Calculated properties

compound	system	theory	remark	zero-point correction to the activation barrier (from the adsorbed state) [eV]	zero-point correction to the transition-state energy (relative to the separated reactants) [eV]
Si0.5Ge0.5(100)-(2×1):H surface (one H per dimer atom)	reaction Si-H* + Ti(OiPr)4 → Si-Ti(OiPr)3* + iPrOH (ligand exchange on a hydrogen-ended surface), 1.22 nm² cell	r²SCAN+rVV10	crowded by its periodic images; one random arrangement of the alloy	0.00	0.00